Simulation summary

InGa2Al3N6 (space group Cm)
functional: GW (G0W0 from PBEsol)
theoretical smallest valence-to-conduction band gap at the same k-point: 3.663 eV